Q: What does EAM (force field) give for Co6CuNi5 in P3m1, No. 156 (remark: without LO-TO splitting)?
A: The highest phonon wavenumber at q = 0 (without LO–TO splitting) is 314 cm-1.

Q: What does r2SCAN give for Cs2ZrBr3I3 in R3m?
A: The lattice parameter along the a axis is 8.163 Å, the c is 19.67 Å, the density ρ is 4.290 g/cm3, the average nearest-neighbor distance ⟨dNN⟩ is 3.025 Å, the shortest I–X distance (X in the first shell) is 2.891 Å and the longest center-to-vertex distance in the I coordination polyhedron is 2.891 Å.

Task: estimate the SevenNet-l3i5 (machine-learned potential) result for LaFeSe3 in Pm-3m.
Answer: bulk modulus B0 70 GPa

Task: estimate the GW (G0W0@PBE) result for cubic LaAlO3 in Pm-3m (+1% biaxial strain in the (001) plane).
Answer: computed minimum direct band gap 4.632 eV
As measured, unstrained LaAlO3 (perovskite, R-3c) has a band gap of 5.6 eV.

Q: What does r2SCAN give for BaSrZrTiO6 in Pmmm?
A: The computed bandgap energy is 2.74 eV.

Task: estimate the PBE result for CaF2-type cobalt disilicide (+2% equibiaxial strain in (001)).
Answer: mean density of states in a window of roughly ±0.2 eV centred on EF 0.350 states/eV per atom and Fermi velocity averaged over the Fermi surface 7.291 10⁵ m/s

Task: estimate the PBE+D3(BJ) result for PtS4Ti in P2/m, No. 10.
Answer: V/N 18.2 Å³/atom

Task: estimate the rev-vdW-DF2 result for PbSe3Sn in R3m, No. 160.
Answer: density ρ 6.860 g/cm3, average nearest-neighbor distance ⟨dNN⟩ 2.815 Å, lattice parameter along the a axis 4.038 Å, c 28.94 Å and avg. 1NN shell distance (Se site) 2.954 Å